Simulation summary

ωB97M-V/SMD//B3LYP-D4 run on the aqueous cleavage of the Si-O bond of Si(OH)2-O in the ring Si(OH)2O(SiH2O)3 (a cluster model of SiO2) by HF with HCl, 3 further explicit waters, etchant at 1 mol/L, its parts already together, associative path (remark: this method missed its lab check) finished: electronic energy of the reactant complex relative to the isolated reactants = -51.9 kJ mol⁻¹, electronic energy of the first saddle point (Si–F bond making with 3 H transfers) relative to the separated-reactant asymptote = -18.1 kJ mol⁻¹, electronic energy of INT1 (adduct) relative to the isolated reactants = -68.7 kJ mol⁻¹, electronic energy of the hydrogen-transfer transition state (TS2) referenced to the infinitely separated reactants = -16.7 kJ mol⁻¹, relative electronic energy of the second intermediate (adduct, separated reactants set to zero) = -21.5 kJ mol⁻¹, electronic energy change from the separated reactants to transition state 3 (hydrogen transfer) = -20.7 kJ mol⁻¹
LAK on r2SCAN geometries run on amorphous indium zinc oxide with an atomic In:Zn ratio of 1:3, Zn atom (bonded to 4 O; 3.93 Å from the defect) at an O vacancy holding one H (charge +1; as H on metal; the missing O was bonded to 4 Zn; nearest metals Zn at 1.9 Å, Zn at 2.0 Å, Zn at 2.0 Å, Zn at 3.0 Å and Zn at 3.5 Å) (remark: such values missed their lab check; a learned potential made the glass; the sign means little, as η is near 1) finished: ⁶⁷Zn NQCC (C_Q) = -22.3 MHz
RPBE//rev-vdW-DF2 run on reaction Ni(acac)2(g) + 3 SiH2I2(g) → NiSi(s) + 2 SiI3OC(CH3)(CHC(CH3)(O))(g) + 3 H2(g), acac: acetylacetonate (remark: this method missed its lab check, putting depositions too far uphill) finished: reaction energy (electronic) = -1.25 eV, reaction Gibbs energy at 200 °C with all gaseous species at partial pressures of 1 bar = -1.44 eV, reaction Gibbs energy at 300 °C with all gaseous species at partial pressures of 1 bar = -1.46 eV, reaction Gibbs energy at 400 °C with all gaseous species at partial pressures of 1 bar = -1.50 eV
r²SCAN run on MoSi2 in I4/mmm, cleavage through a sheet of V on Mo sites in the (001) plane, C11b structure, 2.44 V per nm² or 1 per 4 primitive cells of the plane, neutral cell, cut between atomic planes 1.33 Å apart, with Si outermost on both sides finished: cleavage stress σ at an opening of 0.25 Å (unrelaxed) = 26.6 GPa, cleavage stress σ at an opening of 0.45 Å (unrelaxed) = 33.6 GPa, cleavage stress σ at an opening of 0.58 Å (unrelaxed) = 34.5 GPa, cleavage stress σ at an opening of 0.65 Å (unrelaxed) = 34.3 GPa, cleavage stress σ at an opening of 0.9 Å (unrelaxed) = 31.1 GPa, cleavage stress σ at an opening of 1.4 Å (unrelaxed) = 19.0 GPa
r²SCAN run on RhAl in No. 221, one I atom captured by the Rh monovacancy (remark: not checked against measurements; the small cell strains the interstitial, raising its energy) finished: log₁₀ cv for 50% I trapping at 100 °C (cv in vacancies per host atom) = -86.1, log₁₀ cv for 50% I trapping at 400 °C (cv in vacancies per host atom) = -47.7, log₁₀ cv for 50% I trapping at 800 °C (cv in vacancies per host atom) = -29.8
PBEsol on r2SCAN+rVV10 geometries run on isolated slab with 6 metal-atom layers built from bulk P42/nmc ZrO2 in the (101) orientation, planes indexed in a 3.6 Å × 3.6 Å × 5.2 Å cell, no surface passivation, 1 substitutional Ca (Zr site, top cation layer) and 1 vacant O site per 45 Å² cell (remark: not checked against measurements) finished: Ca solution energy with rock-salt CaO as the Ca source and monoclinic ZrO2 as the sink = -1.316 eV per Ca, doping-induced change in the vacuum level difference (dopant-side surface minus opposite surface) = -0.54 eV
r2SCAN + one-dimensional multiphonon theory with HSE06 coupling run on monoclinic ZrO2 in No. 14, C at an interstitial site (C_i), net spin moment: 1 μB for charge +3, 0 μB for charge +2, metastable defect configuration for charge +3 (remark: one charge is never the lowest (negative U); the host also self-traps holes; the repulsion is overstated; such values missed their lab check badly, and real capture can be far faster) finished: direct multiphonon hole capture cross-section at 300 K, charge state +2 = 7.2e-21 cm²
B3LYP-D4/C-PCM run on intermediate in the aqueous cleavage of the Si-H bond of SiH(OH)2-H by HF, 3 further explicit waters, etchant at 1 mol/L, associative path; at this point: adduct finished: Si–H(leaving group) distance = 1.489 angstrom, Si–F bond distance (new bond) = 1.769 angstrom, ∠(new bond, bond to LG) = 89 °
r2SCAN+rVV10 run on pristine Rh(111), C atom (in C8H13Pt; bonded to 3 H and Pt; C-Pt 2.02 Å) of the adsorbed product of the step Pt(MeCp)Me3 → Pt(MeCp)Me2* + Me*, coverage = 1.01/nm2 (remark: the product may have lower forms) finished: minimum C–H bond length = 1.09 angstrom, d_max(C–H) = 1.14 angstrom, height z (z = 0 at the top heavy atom of the adsorbate-free surface) = 2.8 angstrom
HSE06 on r2SCAN geometries run on amorphous In-Ga-Zn-O (In:Ga:Zn = 1:2:1), Zn atom (bonded to 3 O and 1 H; to 4 O without the defect; 1.77 Å from the defect) at an O vacancy holding two H (charge +2; as one H on metal and a hydroxyl; the missing O was bonded to 1 In, 1 Ga and 1 Zn; nearest metals Zn at 1.9 Å, Ga at 2.1 Å, In at 2.9 Å, Ga at 3.3 Å and Ga at 3.3 Å) (remark: such values missed their lab check; a learned potential made the glass) finished: ⁶⁷Zn NQCC (C_Q) = 14.5 MHz
r²SCAN run on one additional He atom incorporated in an amorphous Ti42Si8N50 matrix, averaged over cells, excluding ZPE (remark: not checked against measurements; a cell of the glass isn't fully settled; the settled glass's own saddles weren't calculated, which makes the barrier unsure; for H in metallic glasses such barriers are mostly above the measured ones; a learned potential made the glass) finished: Ea,perm per atom (He gas reference) = 2.57 eV
GGA-PBEsol run on BN in No. 216, vacancy-mediated Ca diffusion on the B sublattice, path: the lowest for long-range travel, charge -4 (remark: not checked against measurements) finished: migration energy barrier = 3.77 eV, activation volume for migration (positive when the barrier increases with pressure) = 0.2 Å³, minimum ∂Em/∂ε_biax over orientations, (001) plane, tensile strain positive = -128 meV/%, dE_m/dε for in-plane biaxial strain, (001) plane (ε > 0 in tension, max. over orientations) = 212 meV/%, lower limit over orientations of the slope of hopping barrier versus tensile strain, uniaxial loading along [110] = -225 meV/%, largest (most positive) strain coefficient of the migration energy among orientations, under uniaxial tension along [110] = 210 meV/%
HISS run on near-interfacial V_O defect with one N atom added, a-SiO2 on a-InGaZnO4, 6.4 Å into the a-InGaZnO4 from interface 1 (remark: one site in one model; shallow levels aren't counted; the defect moves or rebonds away from this site; includes a wider rearrangement of the stack; a more oxidized form may be more stable) finished: thermodynamically stable charge state with EF at the valence band maximum of amorphous InGaZnO4 = 5 e
GGA-PBEsol run on interstitial O at the metastable form of the Σ5 (310)[001] symmetric tilt grain boundary in θ-CuAl2, area per solute atom of 0.91 nm² (remark: not checked against measurements; a lower structure may exist; the fracture surfaces are metastable) finished: change in Griffith work of interfacial separation per solute atom (Rice-Wang, negative if embrittling), solute at the energetically preferred site on either fracture surface = -0.25 eV
HSE06 run on HfSiO4 in I41/amd, Ni on Hf's site, charge -1, spin 3/2, about Cs symmetry, nucleus: O with 1 Si at 1.63 Å, 1 Ni at 2.10 Å and 1 Hf at 2.21 Å, 2.1 Å from the atom with the most spin, mean of 2 alike finished: isotropic ¹⁷O HFCC = -27.9 MHz, ¹⁷O anisotropic HFCC A_aniso (A∥ = A_iso + 2A_aniso) = -5.37 MHz, Voronoi spin population of the atom = 0.087 electrons, s-projected spin magnetization within the atom's PAW sphere = 0.010 electrons, p-orbital spin population in the atom's PAW sphere = 0.076 electrons
TASK run on Al replacing Si near the interface of SiO2 on the polar Al0.25Ga0.75N surfaces, Al0.25Ga0.75N(0001) metal face/a-SiO2 interface 1, 5.9 Å into the SiO2, at a site bonded to 4 O (remark: one site in one model; one charge is only metastable; the same calculation in HSE06 missed its lab check) finished: E(0/-1) − EV, with EV of Al0.25Ga0.75N = -0.07 eV
RPBE on r2SCAN geometries run on V2AlC in No. 194, Ir substituting for Al (Ir_Al) (remark: not checked against measurements) finished: defect formation energy of dissolved Ir, chemical potentials fixed by bulk Ir and bulk Al = -0.05 eV
HSE06 run on baddeleyite-type HfO2, Sn–Y complex (SnHf–YHf), charge 0, spin 1/2, about C1 symmetry, nucleus: O with 3 Hf at 2.04 to 2.13 Å, 2.77 Å from the atom with the most spin finished: p-orbital spin population in the atom's PAW sphere = 0.020 electrons
transition-state theory with Eckart tunneling on ωB97M-V//ωB97X-D3(BJ) (ωB97X-V for some structures) run on gas-phase silylation reaction ReCl5 + Si2H6 → Re(SiH3)Cl4 + SiH3Cl (remark: not checked against measurements; a lower saddle may exist; part of the path wasn't followed, so the barrier may be higher; strong spin-orbit coupling is left out) finished: decadic logarithm of the fraction of reactive collisions in the infinite-pressure limit at 100 °C = -17.7, decadic logarithm of the fraction of reactive collisions in the infinite-pressure limit at 200 °C = -15.2, decadic logarithm of the fraction of reactive collisions in the infinite-pressure limit at 300 °C = -13.5, decadic logarithm of the fraction of reactive collisions in the infinite-pressure limit at 400 °C = -12.3
r2SCAN+rVV10 run on Si(100)-(2×1)-H phase with all dimers doubly occupied as H–Si–Si–H, band of the Si-H stretch of SiH bonded to three Si (the higher in wavenumber of 2 such; one mode per cell) at the reacting site after the step Si-H* + Hf(NEt2)4 → Si-Hf(NEt2)3* + HNEt2, 1.2 nm² surface cell (remark: the product may have lower forms) finished: harmonic frequency = 2188 1/cm, anharmonic vibrational frequency in the Morse approximation = 2111 1/cm, harmonic wavenumber ν̃ of the deuterated analogue (D instead of H) = 1572 1/cm
RPBE//rev-vdW-DF2 run on the reaction Co(CH2CHCH2)(CO)3* → Co(CH2CHCH2)(CO)2* + CO* on Co/Si-terminated CoSi(100) precovered with 2.6 CH2CHCH2 per nm², 1.56 nm² cell (remark: the barrier may be too high, as the path starts above the reactants' lowest state; the reactant is unbound in this method, so this means little) finished: forward activation barrier from the adsorbed reactant = 0.60 eV
r²SCAN run on wurtzite AlN in No. 186, N on the Al site (NAl), charge +3, Cs symmetry, atom: the defect's N, with 3 N as neighbours finished: highest single-atom vibrational wavenumber with all other atoms frozen = 951 1/cm, Einstein-oscillator wavenumber ν̃_E for one atom vibrating along its second-stiffest axis in an otherwise rigid lattice = 868 1/cm, lowest vibrational wavenumber from the single-atom partial Hessian (all other atoms frozen) = 675 1/cm
a collision-limit estimate on PBE0-D3(BJ) with Lindemann falloff run on gas-phase reaction Nb(CH3)3Cl2 → Nb(CH3)3Cl + Cl (remark: not checked against measurements) finished: log10 of the upper limit to the rate constant in s⁻¹ at 300 °C in 100 Pa of N2 = -15.7
LAK on r2SCAN geometries run on amorphous In-Ga-Zn oxide (In:Ga:Zn = 2:1:2), O atom (bonded to 1 Ga and 2 Zn; 3.04 Å from the defect) at an O vacancy with one H 2.2 Å away (charge -1; as H on metal; the missing O was bonded to 1 In and 3 Zn; the metals nearest to the vacant site are Zn at 1.5 Å, In at 1.9 Å, Zn at 2.4 Å, Zn at 2.5 Å and Zn at 3.7 Å) (remark: such values missed their lab check; a learned potential made the glass; metals trap two of the electrons, and in HSE06 such forms are almost never as stable as charge +1) finished: ¹⁷O quadrupole coupling constant (C_Q) = 4.34 MHz